DFT results

| Formula | Symmetry | System | Method | Remark | Result |
|---|---|---|---|---|---|
| amorphous InGaZnO4 with a low mass density of 4.75 g cm⁻³ | - | O atom (bonded to 1 In, 1 Ga and 1 Zn; 3.48 Å from the defect) at interstitial H (charge -1; as a hydroxyl; nearest metals Zn at 2.4 Å, In at 2.6 Å, In at 2.6 Å, In at 2.9 Å and Zn at 3.2 Å) | LAK on r2SCAN geometries | such values missed their lab check; a learned potential made the glass; it may ionize in a larger cell; metals trap two of the electrons, and in HSE06 such forms are almost never as stable as charge +1 | NQCC C_Q for ¹⁷O 5.71 MHz |
| CHNH* → CNH* + H* on the Si-terminated NiSi2(111) surface | - | - | optB88-vdW//rev-vdW-DF2 | not checked against measurements | reaction energy with each species adsorbed separately 0.58 eV |
| polar o-HfO2 with 25% of the cations replaced by Ce | - | cell and ions relaxed to zero stress, single Hf24Ce8O64 SQS cell, single-domain state, 1 along the long axis, 3 along P measured from the fluorite phase | r2SCAN+rVV10 | not checked against measurements | e33 -1.46 C/m²; e31 -0.94 C/m²; e32 -1.19 C/m²; e15 -0.08 C/m²; e24 0.67 C/m² |
| gas-phase dissociative ionization e⁻ + WCp(NO) → W(NO)⁺ + Cp + 2 e⁻ | - | - | ωB97M-V//ωB97X-D3(BJ) | not checked against measurements; a ground state's spin is unsure; spin-contaminated | 0 K thermochemical threshold energy 12.23 eV |
| P at the Σ3 (112)[1-10] symmetric tilt grain boundary in bcc Mo | - | most stable interstitial site, one solute atom per 0.73 nm² | r²SCAN | this method missed its lab check | ΔE_seg (bulk Mo substitutional reference, negative = exothermic segregation) 1.44 eV |
| W_Ru in Ru(10-10) (site depth 3.0 Å) | - | - | BEEF-vdW on rescaled rev-vdW-DF2 geometries | the same calculation in rev-vdW-DF2 missed its lab check on pure metals | substitution energy of W for Ru relative to bulk W and bulk Ru -0.43 eV; segregation energy relative to the equivalent site 4.6 Å below the surface (negative if this site is favored) -0.19 eV |
| neutral Na atom interacting with a neutral Cu atom in vacuum | - | state: lowest found, energy reference: free atoms | scalar-relativistic LDA | not checked against measurements | E_int at R = 1 Å 47.30 eV; E_int at R = 1.1 Å 28.34 eV; E_int at R = 1.2 Å 17.09 eV; E_int at R = 1.3 Å 10.32 eV; E_int at R = 1.4 Å 6.121 eV; E_int at R = 1.5 Å 3.431 eV |
| the aqueous half-reaction [RuOF5]⁻ + 2 H⁺ + 2 e⁻ ⇌ [RuF5(H2O)]⁻ | - | - | ωB97M-V/SMD//B3LYP-D4 with no outer waters | this method missed its lab check; the method's mean absolute error on like measurements is 0.49 V; a closed shell was kept, though an open one is lower | standard-state reduction potential referenced to SHE 1.89 V |
| (10-10) face of AlN whose topmost Al atoms each carry one NH2 and whose topmost N atoms each carry one H | - | band of the rock of CH3 bonded to N (mixed with the rock of CH3 bonded to C; the highest in wavenumber of 3 such; 3 modes per cell) at the reacting site after the step N-H* + Hf(NEtMe)4 → N-Hf(NEtMe)3* + HNEtMe, 0.9 nm² surface cell | r2SCAN+rVV10 | not checked against measurements; noisy force constants; the product may have lower forms | out-of-plane IR intensity per cell 4.8 km/mol |
| neutral P atom interacting with a neutral Sb atom in vacuum | - | most stable electronic state found, plus sign indicates excess positive charge on the Sb side | scalar-relativistic r2SCAN | - | dipole moment at a separation of 1.3 Å 0.83 D; dipole moment at a separation of 1.4 Å 0.72 D; dipole moment at a separation of 1.5 Å 0.74 D; dipole moment at a separation of 1.6 Å 0.83 D; dipole moment at a separation of 1.8 Å 1.07 D; dipole moment at a separation of 2 Å 1.28 D |
| pristine Rh(111) | - | C atom (bonded to 3 H and C) of intact adsorbed BuSH, surface coverage 1.01 nm⁻² | r2SCAN ΔSCF on r2SCAN+rVV10 geometries | not checked against measurements; at best metastable, as a reacted form is lower | core-level C 1s binding-energy shift (relative to C bonded to 3 H and C in gaseous BuSH, after adding the adsorbate-free surface's work function) -1.11 eV; initial-state part of the C 1s shift (relative to C bonded to 3 H and C in gaseous BuSH, after adding the adsorbate-free surface's work function) 0.98 eV; final-state (screening) part of the C 1s shift (relative to C bonded to 3 H and C in gaseous BuSH, after adding the adsorbate-free surface's work function) -2.09 eV |
| breaking of the Ge-O bond in a cluster model of GeO2, GeCl2(OH)-OGeH3, on reaction with HF2⁻ in the aqueous phase | - | associative pathway, 3 additional explicit waters, etchant concentration 1 mol/L | ωB97M-V/SMD//B3LYP-D4 | this method missed its lab check | G_rel of the reactant complex (RC) at 25 °C, with the infinitely separated reactants set to zero 18.0 kJ/mol; Gibbs free energy of the first transition state (Ge-F bond formation) relative to the separated reactants at 25 °C 32.9 kJ/mol; free-energy difference at 25 °C (first intermediate, an adduct, minus separated reactants) -3.6 kJ/mol; G(TS2) − G(separated reactants) at 25 °C (TS2: Ge–F formation + 3 H transfers) 23.2 kJ/mol; second-intermediate free energy referenced to the free reactants (adduct, 25 °C) -18.0 kJ/mol; Gibbs energy ΔG of the Ge–O bond-breaking transition state TS3 at 25 °C referenced to infinitely separated reactants 11.4 kJ/mol |
| HF2⁻-induced rupture of the Si–C bond of Si(OH)3-CH2SiH3 (a molecular model of SiC or SiCO) in aqueous media | - | 1 further explicit water, etchant at 1 mol/L, associative path | ωB97M-V/SMD//B3LYP-D4 | this method missed its lab check; the change with temperature is unreliable; B3LYP-D4 and ωB97M-V disagree, so the saddle may be misplaced; with so few waters the separated reactants lie too high, so the etchant seems too reactive | ΔG‡ at 80 °C (maximum rise in G from the reactants or any prior minimum) 144.4 kJ/mol; base-10 logarithm of the per-bond Eyring rate in s⁻¹ at 80 °C and an etchant concentration of 1 mol L⁻¹ -8.5 |
| monoclinic ZrO2 | P21/c | Co on Zr's site, net spin 4 μB at charge -1 and 3 μB at charge -2 | HSE06 | the host also self-traps holes; such energies were too low in their lab check | Eem for hole capture at q = -2 (vertical, if radiative) 1.12 eV; vertical photoionisation energy for hole release from charge state -1 3.09 eV |
| Si DB backed by three O atoms near the Si(110)/SiO2 interface | - | 4.3 Å into the amorphous SiO2 from interface 2, total charge 0, reaction: Si• + H2 → Si-H + H | RPBE | one path at one site in one model; the reactants have a lower arrangement; no saddle lies above both ends; the same calculation in HSE06 missed its lab check | ETS − EIS 0.28 eV |
| hexagonal GaN | - | Ba_Ga defect | r²SCAN | the spin is unsure | no. of unpaired e⁻ (charge 0) 1; no. of unpaired e⁻ (charge -1) 0.0; Ba local moment for q = 0 (PAW sphere) 0.06 μ_B |
| HfCp2Me2 adsorbed on hydroxylated monoclinic HfO2(-111), with 2.3 terminal OH and 2.3 bridging OH per nm² | - | coverage 0.76 per nm², intact | r2SCAN+rVV10 | not checked against measurements | energy of adsorption, negative when adsorption is favorable -1.22 eV |
| alpha-Si3N4 | P31c | Hf_Si defect, substitutional on Wyckoff letter c (multiplicity 6), nitrogen coordination number 4, mean neighbour distance 1.74 Å | HSE06 | - | nearest-neighbour distance dNN of Hf (neighbour: N), charge -3 2.05 angstrom; distance of the Hf atom from the lattice site, charge -3 0.33 angstrom; nearest-neighbour distance dNN of Hf (neighbour: N), charge -4 2.09 angstrom; distance of the Hf atom from the lattice site, charge -4 0.55 angstrom |
| IrSi | Pnma | randomly placed Ir atoms on Si sites, 3.0 per 100 lattice sites, or 6% of the Si sites, atoms at rest, averaged over directions | LDA + Kubo-Greenwood on PBEsol geometries | not checked against measurements; part may come from the host's own distortion; a cell changed shape, which a film might not allow | ρ0 165 micro-ohm cm; residual electrical resistivity normalized by defect concentration 55 μΩ cm per % of sites |
| gaseous Ru(C6H6) | - | name: (benzene)ruthenium | CCSD(T)//ωB97X-D3(BJ) | not checked against measurements | vertical ionisation energy (VIE) 6.31 eV; adiabatic IP 6.28 eV; vertical electron affinity 0.55 eV; AEA 0.61 eV; vertical photodetachment energy of the anion 0.56 eV |
| gaseous AlOF | - | name: fluorooxoaluminium | ωB97M-V without VV10//ωB97X-D3(BJ) | - | dipole moment μ 3.48 D |
| reaction Rh(Me-amd)(CO)* → Rh(Me-amd)* + CO* on Al/Rh-terminated RhAl(110) | - | Me-amd: N,N'-dimethylacetamidinate | RPBE//rev-vdW-DF2 | - | Ea from the adsorbed reactant 0.83 eV |
| α-Al2O3 | R-3c | Sb on Al's site | r2SCAN with HSE06 band edges | a charge may not be stable; the host's gap may be too narrow | (0/−) thermodynamic transition level above the valence band edge 6.97 eV; (0/−) thermodynamic transition level below the conduction band edge 1.14 eV; (−/2−) thermodynamic transition level above the valence band edge 7.19 eV; (−/2−) thermodynamic transition level below the conduction band edge 0.92 eV |
| tetragonal PbTiO3 | - | Ni_Pb defect | HSE06 | - | nearest-neighbour distance dNN of Ni (neighbour: O), charge +1 1.78 angstrom; distance of the Ni atom from the lattice site, charge +1 1.33 angstrom; nearest-neighbour distance dNN of Ni (neighbour: O), charge 0 1.86 angstrom; distance of the Ni atom from the lattice site, charge 0 1.42 angstrom; nearest-neighbour distance dNN of Ni (neighbour: O), charge -1 2.00 angstrom; distance of the Ni atom from the lattice site, charge -1 1.51 angstrom |
| otherwise hydrogen-terminated Si(110) surface | - | band of the Si-H stretch of SiH bonded to three Si (one mode per cell) at the reacting site before the step SiH2Cl* → SiH* + HCl(g) (at two bonded surface atoms (Ge-SiH2Cl and Ge-H)), 1.3 nm² surface cell | PBEsol | not checked against measurements; rough, from few k-points | in-plane IR intensity per cell (x + y) 150 km/mol |
| polar orthorhombic (Pca21) Hf0.5Zr0.5O2 with Ce on 6.25% of the cation sites | - | (111) film at +1% biaxial strain, one quasi-random Hf15Zr15Ce2O64 cell, single domain, axis 1 the long one and 3 along the polarization as counted from fluorite | r²SCAN | not checked against measurements | elastic tensor component C44 85 GPa; elastic tensor component C55 74 GPa; elastic tensor component C66 113 GPa |
| rutile TiO2 with 1 Ba for Ti and 1 O vacancy in 16 formula units | - | lowest arrangement found, stress-free, space group P1, the ideal rutile cell's axes a ≤ b | LDA | not checked against measurements; the rutile cell is partly reconstructed; the rutile cell can't hold a distortion that may lower it; the cell is polar, so this may be a frozen ferroelectric's response; undoped rutile TiO2 comes out much too soft; includes local shifts around the defects | ionic polarization P_ion (nominal charges) 40.0 μC/cm2 |
| cubic Au | Fm-3m | freestanding nanowire (growth direction [110], diameter 0.73 nm), temperature 300 K, axial current flow, 7 atoms in the 1D unit cell | PBEsol on rescaled r2SCAN geometries | not checked against measurements | ballistic conductance 5.19 G₀; ballistic conductance normalised to cross-sectional area 0.975 ×10¹⁵ S/m²; bulk-normalized ballistic conductance per area 1.06; fraction of bulk conductivity at the same constant scattering time 1.11 |
| one Ir atom on defect-free freestanding single-layer 1H-WS2 | - | - | RPBE on r2SCAN+rVV10 geometries | the same calculation in r2SCAN+rVV10 missed its lab check | E_sheet + E_free atom − E_sheet+atom at the most stable site 2.06 eV; transition-state energy for penetration relative to the free atom 2.16 eV |
| ZnO | P63mc | Te on O's site at the I2 stacking fault on (0001), charge 0 | PBEsol on r2SCAN geometries | not checked against measurements | E_seg at the site nearest the fault plane, negative for binding -0.138 eV |
| the gas-phase reaction MoO2F2 + NH3 → MoO2F(NH2) + HF | - | - | r2SCAN-D4//PBE0-D3(BJ) | not checked against measurements; the saddle lies below the separated products; the barrier from the reactants' complex may be much higher | single-step enthalpy of the transition state relative to separated reactants at 298 K 37.1 kJ/mol |
| CH2CHC adsorbed on Si-terminated C49-TiSi2(021) (axes a < c < b) | - | - | rev-vdW-DF2 | - | total net Bader charge summed over the adsorbate atoms -1.79 e; adsorption-induced work function shift Δφ for a surface area of 1.36 nm² per adsorbate -0.27 eV; harmonic ν_max of the adsorbate 3003 1/cm |